Computed values

* monoclinic Mg1 S4 Se1 Zn4 (Cm, #8), neutral Zn vacancy defect (site 1 of 4), relative to the pure elements, supercell of 30 atoms: DFT-PBEsol defect formation enthalpy ΔHf 3.4 eV
* cubic ordered Mg0.75Cd0.25Te (P-43m, #215), neutral Cd-on-Mg antisite defect, relative to the pure elements, supercell of 32 atoms: MACE-MPA-0 (machine-learned potential) defect formation enthalpy ΔHf 0.8 eV
* O3-NaRhO2, neutral Na vacancy defect, relative to the pure elements, supercell of 28 atoms: SevenNet-0 (machine-learned potential) defect formation enthalpy ΔHf 1.9 eV
* InGa2AlS6 (R3), neutral Li interstitial, 30-atom cell, from the pure elements: DFT-r2SCAN (remark: doubtful: it includes the strain energy of another functional's geometry) defect formation enthalpy ΔHf -0.8 eV
* trigonal Cd1 Hg1 Te3 Zn1 (P3m1, #156), neutral Hg-on-Zn antisite defect, relative to the pure elements, supercell of 24 atoms: DFT-PBEsol defect formation enthalpy ΔHf 0.4 eV
* trigonal Al1 Cu2 Ga1 O4 (P-3m1, #164), neutral Ga vacancy defect, relative to the pure elements, supercell of 32 atoms: MACE-MPA-0 (machine-learned potential) defect formation enthalpy ΔHf 6.1 eV
* monoclinic Cu1 Li1 O1 (C2/m, #12), neutral O vacancy defect (next to 3 Cu and 1 Li), relative to the pure elements, supercell of 24 atoms: SevenNet-l3i5 (machine-learned potential) defect formation enthalpy ΔHf 3.3 eV
* monoclinic ordered Sn0.1Si0.4Ge0.5 (Cm, #8), neutral Si vacancy defect (site 2 of 4), relative to the pure elements, supercell of 30 atoms: rev-vdW-DF2 (remark: doubtful: it includes the strain energy of another functional's geometry) defect formation enthalpy ΔHf 2.0 eV